{"compound": "Ni2Cl3Br", "space_group": "C2/m", "system": "sheet, 1 layer", "method": "DFT (LDA)", "magnetic moment [Bohr magnetons per atom]": 0.67}
{"compound": "VMn3O8", "space_group": "R-3m", "system": "sheet, 1 layer", "method": "DFT-PBE", "magnetic moment [Bohr magnetons per atom]": 0.83}
{"compound": "cubic VPtSi (vanadium platinum silicide)", "space_group": "F-43m, No. 216", "system": "(110) face, d_slab = 4.1 Å", "method": "RPBE", "magnetic moment [Bohr magnetons per atom]": 0.38}
{"compound": "Co2PtPd", "space_group": "Pmmm", "system": "(110) surface, 8.7 Å film", "method": "DFT-PBE", "magnetic moment [Bohr magnetons per atom]": 1.15}
{"compound": "(001)-oriented fcc Ni surface", "system": "d_slab = 6.9 Å", "method": "DFT-PBEsol", "magnetic moment [Bohr magnetons per atom]": 0.66}
{"compound": "FeRh2Sb", "space_group": "I4/mmm", "system": "(100) surface, 8.1 Å film", "method": "DFT-PBE", "magnetic moment [Bohr magnetons per atom]": 0.92}
{"compound": "(11-20)-oriented L11 NiCu surface", "space_group": "R-3m, No. 166", "system": "d_slab = 7.5 Å", "method": "revPBE", "magnetic moment [Bohr magnetons per atom]": 0.17}
{"compound": "orthorhombic TiCrO4 (titanium chromium oxide)", "space_group": "Cmmm, No. 65", "method": "revPBE+U", "magnetic moment [Bohr magnetons per atom]": 0.33}
{"compound": "Fe-Ni compound Fe2Ni", "system": "(10-10) film, parent-cubic {211} orientation, with a thickness of about 10 Å", "method": "RPBE", "magnetic moment [Bohr magnetons per atom]": 2.04}
{"compound": "(110)-oriented orthorhombic Ir-Ni-Cu compound IrNi2Cu surface", "space_group": "Pmmm, No. 47", "system": "d_slab = 4.2 Å", "method": "DFT (LDA)", "magnetic moment [Bohr magnetons per atom]": 0.35}
{"compound": "TiGaCl6", "space_group": "R3", "method": "rVV10", "magnetic moment [Bohr magnetons per atom]": 0.12}
{"compound": "B2 HfCo", "space_group": "Pm-3m", "system": "(110) surface, 13.2 Å film", "method": "DFT-PBEsol", "remark": "not the ground state; doubtful", "magnetic moment [Bohr magnetons per atom]": 0.15}
{"compound": "monoclinic RuCoSi2 (ruthenium cobalt silicide)", "space_group": "P2_1, No. 4", "system": "(100) face, d_slab = 9.2 Å", "method": "DFT-r2SCAN", "magnetic moment [Bohr magnetons per atom]": 0.08}
{"compound": "tetragonal LuCoMnSi2 (lutetium cobalt manganese silicide)", "space_group": "I-4m2, No. 119", "system": "(100) face, d_slab = 3.9 Å", "method": "DFT-PBE", "magnetic moment [Bohr magnetons per atom]": 0.74}
{"compound": "Ti4Mo3WC4N4", "space_group": "P3m1", "method": "DFT-PBE", "magnetic moment [Bohr magnetons per atom]": 0.20}
{"compound": "(0001)-oriented hcp Co surface", "system": "d_slab = 10.1 Å", "method": "DFT (LDA)", "magnetic moment [Bohr magnetons per atom]": 1.59}
{"compound": "(110)-oriented L10 PdNi surface", "space_group": "P4/mmm, No. 123", "system": "d_slab = 9.4 Å", "method": "RPBE", "magnetic moment [Bohr magnetons per atom]": 0.59}
{"compound": "IrCo3Ni2", "space_group": "P-3m1", "method": "DFT-PBEsol", "magnetic moment [Bohr magnetons per atom]": 1.09}
{"compound": "SrCo2As2", "space_group": "I4/mmm", "system": "(101) surface, 11.1 Å film", "method": "DFT-PBEsol", "magnetic moment [Bohr magnetons per atom]": 0.00}
{"compound": "(11-20)-oriented trigonal Mn-Co-Ni compound MnCoNi surface", "space_group": "P3m1, No. 156", "system": "d_slab = 4.9 Å", "method": "DFT-PBEsol", "remark": "doubtful", "magnetic moment [Bohr magnetons per atom]": 0.62}
{"compound": "orthorhombic Fe-Co compound Fe5Co", "space_group": "Cmmm, No. 65", "method": "DFT-r2SCAN", "magnetic moment [Bohr magnetons per atom]": 2.51}
{"compound": "monoclinic ZrVS2Se2", "space_group": "Pm, No. 6", "method": "PBE+D3(BJ)", "magnetic moment [Bohr magnetons per atom]": 0.18}
{"compound": "orthorhombic Mn2SeSO8", "space_group": "Amm2, No. 38", "method": "DFT-PBE", "magnetic moment [Bohr magnetons per atom]": 0.83}
{"compound": "VAsBr", "space_group": "P3m1", "system": "sheet, 2 layers", "method": "LDA (VWN)", "magnetic moment [Bohr magnetons per atom]": 0.00}
{"compound": "MnZn", "space_group": "Pm-3m", "system": "(110) surface, 6.2 Å film", "method": "DFT-PBEsol", "magnetic moment [Bohr magnetons per atom]": 1.66}
{"compound": "α-TiBr3", "system": "sheet, 2 layers thick", "method": "DFT (LDA)", "magnetic moment [Bohr magnetons per atom]": 0.25}
{"compound": "(110)-oriented L10 FeNi surface", "system": "d_slab = 3.5 Å", "method": "DFT-PBEsol", "magnetic moment [Bohr magnetons per atom]": 1.82}
{"compound": "(111)-oriented α-Fe surface", "system": "d_slab = 5.6 Å", "method": "AM05", "magnetic moment [Bohr magnetons per atom]": 2.52}
{"compound": "(10-10)-oriented rhombohedral Rh-Co compound RhCo surface", "space_group": "R-3m, No. 166", "system": "d_slab = 5.3 Å", "method": "DFT-r2SCAN", "magnetic moment [Bohr magnetons per atom]": 1.57}
{"compound": "monoclinic Fe2GaN (iron gallium nitride)", "space_group": "P2_1, No. 4", "system": "(100) face, d_slab = 12.2 Å", "method": "DFT-PBEsol", "magnetic moment [Bohr magnetons per atom]": 0.52}
{"compound": "(110)-oriented CuAu-type NiPt surface", "system": "d_slab = 7.7 Å", "method": "DFT-PBE", "magnetic moment [Bohr magnetons per atom]": 0.54}
{"compound": "rhombohedral CoSnO3 (cobalt tin oxide)", "space_group": "R-3, No. 148", "method": "DFT-r2SCAN", "magnetic moment [Bohr magnetons per atom]": 0.60}